Computed values

Ag1 Al1 In4 Te8 in P-42m, no. 111 was studied in HSE, where its calculated largest gap near EF equals 1.193 eV and its calculated electronic gap between occupied and empty levels equals 1.193 eV.